formula & space group & case & theory & result \\
\hline
Sn$_2$CP$_4$ & Aea2 & - & PET-OMat-S (machine-learned potential) & lowest q = 0 optical phonon frequency ν$_{opt}$ (minus sign if imaginary) 31.62 cm-1 \\
Pd$_2$AgAu & P2/m & - & EAM (force field) & lowest q = 0 optical phonon frequency ν$_{opt}$ (minus sign if imaginary) 67.22 cm-1 \\
Cu$_2$HgSnSTe$_3$ & Cm & under 4.5 GPa & PBEsol & lowest q = 0 optical phonon frequency ν$_{opt}$ (minus sign if imaginary) 27.28 cm-1 \\
LaCu2GeSi & I4mm & - & PBEsol & lowest q = 0 optical phonon frequency ν$_{opt}$ (minus sign if imaginary) 75.28 cm-1; phonon-limited basal-plane resistivity at room temperature 13.68 uOhm cm; phonon-induced electrical resistivity in the c direction at room temperature 12.53 uOhm cm; total EPC strength λ 0.293; mean free path l$_e$ of conduction electrons at room temperature 12.57 nm \\